| crystal | symmetry | functional | result |
|---|---|---|---|
| KCuTe | P-6m2, no. 187 | r2SCAN+rVV10 | conduction-band effective mass 0.20 mₑ |
| Rb3CrCl6 | R-3c, no. 167 | r2SCAN+U+rVV10 | convex hull distance ΔE_hull 9 meV per atom; calculated density 2.82 g/cm^3 |
| K2InSb | Pbcm, no. 57 | r2SCAN+rVV10 | reflectivity at 450 nm 41 %; reflectivity at 550 nm 39 %; reflectivity at 633 nm 35 %; reflectivity at 650 nm 35 % |
| C6H5AgN2O2S | P212121, no. 19 | r2SCAN with spin–orbit coupling | Eg (r2SCAN+SOC) 2.26 eV |
| MnGeSe3 | P21/m, no. 11 | r2SCAN+rVV10 | formation energy per atom -0.5 eV/atom |
| Ti4Ni2Zn5 | P2/m, no. 10 | r²SCAN | Ni atomic magnetic moment μ(Ni) -0.08 μ_B |
| Zr5AgSb3 | P63/mcm | r²SCAN | mean atomic volume 21 Å³/atom |
| tricopper germanide | I4/mmm, no. 139 | r²SCAN | minimum Cu–Cu interatomic distance 2.59 Å; first-neighbor distance r(Cu–Ge) 2.59 Å |
| Sc2Mn3Ir | P63/mmc, no. 194 | r²SCAN | net magnetization 0.4 Bohr magnetons per atom |
| C10H10F6O | P-1 | r2SCAN+rVV10 | mean atomic volume 9 Å³/atom |
| NbWMo3 | C2/m, no. 12 | r²SCAN | N(EF) including spin-orbit coupling 0.46 per eV per atom |
| MnSnF6 | Fm-3m, no. 225 | r2SCAN+U | net magnetization 0.0 Bohr magnetons per atom |
| SrMg9Ir2 | I41/amd | r²SCAN | reflectivity at 450 nm 64 %; reflectivity at 550 nm 64 %; reflectivity at 633 nm 64 %; reflectivity at 650 nm 64 % |
| PbCd2Cl6 | P-31m, no. 162 | r2SCAN+rVV10 | conduction-band effective mass 0.80 mₑ |
| PdVTe5 | Cmcm, no. 63 | r2SCAN+rVV10 | mean atomic volume 27 Å³/atom |
| C20H14N2 | P-1 | r2SCAN+rVV10 | formation energy per atom 0.2 eV/atom |
| Ac2CuGaO6 | P4/mmm, no. 123 | r2SCAN shifted to the HSE06 gap | calculated onset–gap separation (E_onset − E_gap) 0.30 eV; direct absorption edge (α = 10 μm⁻¹) 2.27 eV; absorption coefficient at 589 nm from direct transitions 0.00 per μm; ideal PCE at 0.5 μm absorber thickness (direct transitions only) 14.6 % |
| Sr2Ga3Si | Fmmm | r²SCAN | density of states at the Fermi level 0.24 per eV per atom |
| CsMo3O9 | C2/m | r2SCAN+U | principal component of the electric field gradient at the cesium site 4.84 ×10²¹ V/m²; EFG asymmetry parameter η at the Cs site 0.35; magnitude of CQ(Cs) 0.401 MHz; frequency of the uppermost Cs NQR line 0.085 MHz |
| MnPtAu6 | C2/m, no. 12 | r²SCAN | net magnetization 0.6 Bohr magnetons per atom |
| nickel ultraphosphate | P-1, no. 2 | HSE | highest Ni on-site moment magnitude within atom-centered spheres 1.76 μ_B |
| Y2ThRu3 | P-3m1, no. 164 | r²SCAN | ε2 at 0.5 eV excluding the intraband (Drude) term 48; ε2 at 0.75 eV excluding the intraband (Drude) term 42; ε2 at 1 eV excluding the intraband (Drude) term 32; ε2 at 1.25 eV excluding the intraband (Drude) term 24; ε2 at 1.5 eV excluding the intraband (Drude) term 17; ε2 at 2 eV excluding the intraband (Drude) term 14 |
| LaZrNbN3 | P21/m, no. 11 | r²SCAN | average QTAIM atomic volume of La 17.8 Å³; average QTAIM atomic volume of Zr 12.0 Å³; average QTAIM atomic volume of Nb 13.0 Å³; average QTAIM atomic volume of N 12.6 Å³ |
| Sc2RhPt | Fm-3m, no. 225 | r²SCAN | reflectivity at 450 nm 27 %; reflectivity at 550 nm 42 %; reflectivity at 633 nm 63 %; reflectivity at 650 nm 65 % |